Formula	Space group	System	Functional	Remark	Result
neutral aqueous hydrolysis of Hf(OH)3–OHf(OH)3 (a cluster mimicking HfO2) at the Hf–O bond	-	no explicit water beyond the model, etchant concentration 1 mol·L⁻¹, hydrolysis mechanism	ωB97M-V/SMD//B3LYP-D4	this method missed its lab check; the metal has fewer neighbors than in many solids, so may react far more easily than its film; the metal may hold too few waters; ωB97M-V's barriers on metals are below measured ones; forms with a further bridge, which can be much lower, were left out	ΔG‡(25 °C, largest rise from reactants or any earlier minimum) 52.7 kJ/mol; log10 of the pseudo-first-order Eyring rate constant per bond in s⁻¹ at 25 °C in pure water 3.6
Ga vacancy near the interface of SiO2 on the polar faces of Al0.25Ga0.75N	-	Al0.25Ga0.75N side of interface 1 (metal face (0001), against SiO2), 5.8 Å deep, coordinated by 4 N	hybrid DFT (HSE06)	one site in one model; a broken-symmetry spin state; this method missed its lab check	Fermi-contact term A_iso for N-14, atom of highest spin density, q = 0 33.9 MHz
MgO	-	Ti_Mg–B_Mg, charge +3, atom: O with 1 Ti at 1.92 Å and 4 Mg at 2.07 to 2.20 Å, 1.9 Å from the defect	HSE06 ΔSCF on r2SCAN geometries	such values missed their lab check	O 1s BE shift vs. pristine crystal 1.34 eV
In-Zn-O in the amorphous phase (In:Zn at. ratio 1:5)	-	Zn atom (neighbours O at 1.90, 1.92 and 2.12 Å; H at 1.73 Å; nearest metal In at 2.77 Å; 1.73 Å from the defect) at an O vacancy holding one H (charge -1; as H on metal; the missing O was bonded to 1 In and 3 Zn; nearest metals Zn at 1.7 Å, Zn at 1.9 Å, In at 2.1 Å, Zn at 2.6 Å and Zn at 2.9 Å)	HSE06 ΔSCF on r2SCAN geometries	not checked against measurements; a learned potential made the glass; it may ionize in a larger cell; metals trap two of the electrons, and in HSE06 such forms are almost never as stable as charge +1; without the cell's charged background, about 0.2 eV higher per unit of positive charge	Zn 2p binding energy relative to the average for zinc in the defect-free film 0.03 eV
gaseous CHI2	-	name: diiodomethyl radical	binary-encounter-Bethe (BEB) theory on G0W0 levels//ωB97X-D3(BJ)	not checked against measurements	electron collisional ionisation rate coefficient in a Maxwellian plasma with kT_e = 2 eV 8.1e-16 m³/s; electron collisional ionisation rate coefficient in a Maxwellian plasma with kT_e = 3 eV 5.4e-15 m³/s; electron collisional ionisation rate coefficient in a Maxwellian plasma with kT_e = 5 eV 2.9e-14 m³/s; electron collisional ionisation rate coefficient in a Maxwellian plasma with kT_e = 10 eV 1.2e-13 m³/s
SiH3* on Co/Si-terminated CoSi(100) bearing 3.2 pre-adsorbed N,N′-dimethylacetamidinate (Me-amd) ligands per nm²	-	1.56 nm² cell, Me-amd: N,N'-dimethylacetamidinate	RPBE//rev-vdW-DF2	the same calculation in rev-vdW-DF2 missed its lab check on clean surfaces; the layer has a lower arrangement that the search missed; the clean surface's cell may differ in width	shift in adsorption energy vs. the clean surface (positive if weaker) 0.84 eV
Sb substitutional at the Se site of freestanding single-layer 1T-ZrSe2	-	-	hybrid DFT (HSE06)	such values missed their lab check	transition level ε(+/2+) measured from the VBM 0.31 eV; transition level ε(+/2+) measured down from the CBM 0.90 eV; Fermi-level position of the +2/+1 charge-state transition, with the vacuum level as zero -5.87 eV; transition level ε(0/+) measured from the VBM 0.61 eV; transition level ε(0/+) measured down from the CBM 0.60 eV; Fermi-level position of the +1/0 charge-state transition, with the vacuum level as zero -5.57 eV
hydroxylated α-cristobalite SiO2(101) (single silanols, 4.9 OH/nm²)	-	band of the bend of OH bonded to Si (mixed with the rock of CH3 bonded to N; antisymmetric N-C stretch of CH3 bonded to N; the higher in wavenumber of 2 such; one mode per cell) at the reacting site before the step O-Hf(C5H5)(NMe2)2* → O-HfH(C5H5)(NMe2)* + MeN=CH2 (earlier: HfCp(NMe2)3 binds at O-H and loses NMe2 as HNMe2), 1.6 nm² surface cell	rev-vdW-DF2	not checked against measurements	absolute IR intensity A per cell (E-field perpendicular to the surface) 69 km/mol
RuCp2 adsorbed on fluorinated rutile GeO2(110), with 5.6 terminal F and 5.6 bridging F per nm²	-	non-dissociative adsorption, θ = 0.93 nm⁻²	r2SCAN+rVV10	the gap nearly closes, so it's sensitive to the cell and method	smallest interatomic distance between non-bonded adsorbate H and surface F atoms 2.41 Å; largest Ru-C bond length change, adsorbed minus free molecule 0.013 Å
ZrSiO4	I41/amd	interstitial Cl	hybrid DFT (HSE06)	-	nearest-neighbour Cl–O distance, charge state +4 1.49 Å; nearest-neighbour Cl–O distance, charge state +3 1.56 Å; nearest-neighbour Cl–O distance, charge state +1 1.81 Å; nearest-neighbour Cl–Si distance, charge state -1 2.26 Å; nearest-neighbour Cl–Si distance, charge state -2 2.18 Å
reaction Hf(N(CH3)2)3(Cp)* → Hf(cyclo[CCHCHCHCH])(N(CH3)2)3* + H* on Hf/N-terminated HfN(100)	-	-	harmonic transition-state theory on optB88-vdW//rev-vdW-DF2	the same calculation in rev-vdW-DF2 missed its lab check on barriers; an adsorbate's ring lies on the surface, and has nearly left its metal	log10 of the reverse rate constant in s⁻¹ at 300 °C, per site at unit coverages -8.0
bare C54-TiSi2(001)	-	W atom (bonded to 5 Cl, and to 2 Si and 2 Ti of the surface) of intact adsorbed WCl5, coverage 0.64 per nm²	PBEsol ΔSCF on r2SCAN+rVV10 geometries	its lab check passed, but had no case like this; the thin slab distorts; the surface is metastable, as it has a lower form; its calibration, in a metal, may not carry over; at best metastable, as a reacted form is lower; about the mean of a spin-split line; less sure for a transition metal in a compound	W 4f7/2 core-level binding energy relative to EF (calibrated against one experimental peak) 31.70 eV
diamond-cubic Ge	Fd-3m	In on Ge's site next to a vacancy of Ge, at the measured lattice, charge -1, atom: Ge with 3 Ge at 2.46 to 2.49 Å and 1 In at 2.83 Å, 2.2 Å from the defect	r2SCAN ΔSCF	such values missed their lab check; the ground state's spin is unsure; one k-point can split like atoms by about 0.3 eV	initial-state Ge 2p binding-energy shift with respect to the pristine crystal -0.70 eV
hexagonal Ta5N6	P6_3/mcm, hexagonal	point defect W_Ta, lowest-energy inequivalent site	PBEsol on r2SCAN geometries	not checked against measurements	solution energy of W relative to bulk W and bulk Ta 2.16 eV
amorphous InGaZnO_x (In/Ga/Zn molar ratio 3/1/1)	-	O atom (of a hydroxyl; neighbours In at 2.13 Å (which has 5 O), In at 2.16 Å (5 O); H at 0.983 Å; 0.98 Å from the defect) at interstitial H (charge -1; as a hydroxyl; nearest metals In at 2.4 Å, In at 2.7 Å, In at 2.7 Å, In at 3.0 Å and Ga at 3.2 Å)	LAK on r2SCAN geometries	such values missed their lab check; a learned potential made the glass; the structure isn't a minimum in HSE06; it may ionize in a larger cell; metals trap two of the electrons, and in HSE06 such forms are almost never as stable as charge +1	oxygen-17 quadrupolar coupling C_Q -5.45 MHz; η (EFG) 0.51
gaseous OsOF2	-	name: difluorooxoosmium	G0W0@ωB97X-D3(BJ)//ωB97X-D3(BJ)	not checked against measurements	binding energy of occupied level 1, counted from the highest, with levels of like energy grouped 9.9 eV; binding energy of occupied level 2, counted from the highest, with levels of like energy grouped 10.1 eV; binding energy of occupied level 3, counted from the highest, with levels of like energy grouped 14.8 eV; binding energy of occupied level 4, counted from the highest, with levels of like energy grouped 15.2 eV; binding energy of occupied level 5, counted from the highest, with levels of like energy grouped 15.4 eV; binding energy of occupied level 6, counted from the highest, with levels of like energy grouped 16.1 eV